Computed values

| formula | symmetry | case | functional | remark | isotropic ⁶⁷Zn hyperfine coupling a [MHz] | axial ⁶⁷Zn hyperfine coupling b (A∥ = a + 2b) [MHz] |
|---|---|---|---|---|---|---|
| ZnO (zinc(II) oxide) | - | Cu(Zn)-V(O), charge +2, spin 1/2, about Cs symmetry, nucleus: Zn with 4 O at 1.94 to 2.02 Å, 2.89 Å from the atom with the most spin, mean of 2 alike | PBEsol on HSE06 geometries | the isotropic part lacks core polarization | -2.23 | -0.39 |
| InGaZnO4 (IGZO) | P2/m | point defect Rh(Ga), Ga and Zn ordered in rows, charge +1, spin 1/2, about Cs symmetry, nucleus: Zn with 4 O at 1.96 to 2.06 Å, 3.42 Å from the atom with the most spin, mean of 2 alike | DD-PBE0 on HSE06 geometries | the isotropic part lacks core polarization | 4.31 | 1.00 |